formula  symmetry  theory  N(E) within ~0.4 eV of EF [states/eV per atom]
Ta3B2  P4/mbm  DFT-LDA  0.289